DFT results

amorphous InGaZnO4 of low density (4.75 g/cm³), O atom (bonded to 2 In and 2 Zn; 3.93 Å from the defect) at interstitial H (charge +1; as a hydroxyl; nearest metals Zn at 2.4 Å, In at 2.5 Å, Zn at 2.8 Å, Zn at 2.9 Å and Ga at 3.2 Å) by r2SCAN (remark: such values missed their lab check; a learned potential made the glass; includes a lasting rearrangement of the glass) → ¹⁷O QCC (C_Q) -2.37 MHz, asymmetry ηQ of the quadrupole coupling tensor 0.37